- monoclinic Ru-Rh compound Ru5Rh(010) surface in No. 8, slab thickness = 8.1 Å: SOGGA density of states within about 0.2 eV of the Fermi level 1.495 states/eV per atom
- monoclinic Sc2CoSiGe(010) surface in No. 12, slab thickness = 7.9 Å: r²SCAN density of states within about 0.2 eV of the Fermi level 0.843 states/eV per atom
- TaBSe in R-3m: HSE06+D3(BJ) density of states within about 0.2 eV of the Fermi level 0.128 states/eV per atom
- YAuCuSi2 in I-4m2, (100) surface, 12.1 Å film: r2SCAN+SOC (remark: doubtful) density of states within about 0.2 eV of the Fermi level 0.311 states/eV per atom
- hexagonal Sc-Zn compound ScZn2(11-20) surface in No. 191, slab thickness = 6.4 Å: GGA-PBEsol density of states within about 0.2 eV of the Fermi level 1.216 states/eV per atom
- Sc3Hf2NbN6 in C2/m, (010) surface, 14.1 Å film: HSE density of states within about 0.2 eV of the Fermi level 0.354 states/eV per atom
- rhombohedral Hf2CSn(11-20) surface in No. 160, slab thickness = 8.2 Å: HSEsol density of states within about 0.2 eV of the Fermi level 0.352 states/eV per atom
- IrPdZnSn in I-4m2, (100) surface, 12.4 Å film: MS0 density of states within about 0.2 eV of the Fermi level 0.381 states/eV per atom
- tetragonal Zn-In compound Zn2In3 in No. 127: vdW-DF3-opt2 density of states within about 0.2 eV of the Fermi level 0.413 states/eV per atom
- tetragonal Mg-Y compound Mg3Y2(110) surface in No. 123, slab thickness = 5.3 Å: r2SCAN+D3(BJ)-ATM density of states within about 0.2 eV of the Fermi level 0.873 states/eV per atom
- Ni5SiSe2 in I4/mmm, sheet, 1 layer: r²SCAN density of states within about 0.2 eV of the Fermi level 0.563 states/eV per atom
- hexagonal Mg-Y-Ir-Pt compound Mg3Y3IrPt2(10-10) surface in No. 189, slab thickness = 6.3 Å: r²SCAN (remark: doubtful) density of states within about 0.2 eV of the Fermi level 0.639 states/eV per atom
- tetragonal Mg-Zr-Zn compound Mg2Zr2Zn(001) surface in No. 139, slab thickness = 10.3 Å: r²SCAN density of states within about 0.2 eV of the Fermi level 0.673 states/eV per atom
- hexagonal Hf-Ti-Pd-Al compound HfTiPd4Al2 in No. 187: HSE density of states within about 0.2 eV of the Fermi level 0.479 states/eV per atom
- cubic Ti-Fe-Rh compound TiFe2Rh(110) surface in No. 216, slab thickness = 4.2 Å: vdW-DF (remark: doubtful) density of states within about 0.2 eV of the Fermi level 0.915 states/eV per atom, spin polarisation near the Fermi level -31.33 %, largest spin moment on one atom 2.712 μB
- WMo2AlN4 in P3m1: TM density of states within about 0.2 eV of the Fermi level 0.606 states/eV per atom
- Pd6CuAl2 in Fmmm, (001) surface, 18.2 Å film: LDA density of states within about 0.2 eV of the Fermi level 0.310 states/eV per atom
- Ti3N in R-3c, (10-10) surface, 7.3 Å film: r²SCAN density of states within about 0.2 eV of the Fermi level 0.828 states/eV per atom
- YAu2Al2 in I4/mmm, (100) surface, 4.1 Å film: TM density of states within about 0.2 eV of the Fermi level 1.128 states/eV per atom
- tetragonal Y3Te2Se(100) surface in No. 139, slab thickness = 8.4 Å: LDA density of states within about 0.2 eV of the Fermi level 0.786 states/eV per atom
- orthorhombic Sc3GeTe2(001) surface in No. 70, slab thickness = 12.0 Å: HISS density of states within about 0.2 eV of the Fermi level 0.478 states/eV per atom
- Pd4AgSn, (100) film, about 8 Å thick (on the ordered crystal's own axes): HSE12 density of states within about 0.2 eV of the Fermi level 0.266 states/eV per atom
- rhombohedral chromium tantalum niobium carbide Cr2TaNbC4 in No. 166: HISS density of states within about 0.2 eV of the Fermi level 0.122 states/eV per atom, spin polarisation near the Fermi level 11.70 %, largest spin moment on one atom 2.596 μB
- monoclinic Au-Zn-Al compound Au5Zn2Al2(110) surface in No. 12, slab thickness = 8.2 Å: HSE density of states within about 0.2 eV of the Fermi level 0.253 states/eV per atom
- monoclinic Pt-Ni-Cu compound PtNi2Cu3(010) surface in No. 8, slab thickness = 6.5 Å: r²SCAN density of states within about 0.2 eV of the Fermi level 0.686 states/eV per atom, spin polarisation near the Fermi level -39.11 %, largest spin moment on one atom 0.873 μB
- cubic palladium nickel antimonide PdNiSb(110) surface in No. 216, slab thickness = 8.3 Å: WC density of states within about 0.2 eV of the Fermi level 0.787 states/eV per atom
- Mg4ZnSn3 in P4/mmm, (110) surface, 9.1 Å film: GGA-PBEsol (remark: doubtful) density of states within about 0.2 eV of the Fermi level 0.308 states/eV per atom
- LaRu2GeN in Cmcm, (100) surface, 3.9 Å film: EV93 density of states within about 0.2 eV of the Fermi level 0.629 states/eV per atom
- tetragonal Ca-Pt-Au compound Ca4PtAu(101) surface in No. 123, slab thickness = 4.0 Å: r2SCAN+D3(BJ) density of states within about 0.2 eV of the Fermi level 0.672 states/eV per atom
- cubic Hf-Ir-Sn compound HfIrSn(110) surface in No. 216, slab thickness = 6.7 Å: HSE density of states within about 0.2 eV of the Fermi level 0.691 states/eV per atom
- cubic Sc-Ti-Co compound ScTiCo2(110) surface in No. 225, slab thickness = 4.3 Å: r²SCAN (remark: doubtful) density of states within about 0.2 eV of the Fermi level 0.871 states/eV per atom, spin polarisation near the Fermi level -35.61 %, largest spin moment on one atom 0.962 μB
- Ta-Rh-In compound Ta2Rh2In, thin film exposing the (001) face, roughly 8 angstroms thick, using the ordered phase's crystallographic axes: GGA-PBEsol density of states within about 0.2 eV of the Fermi level 1.129 states/eV per atom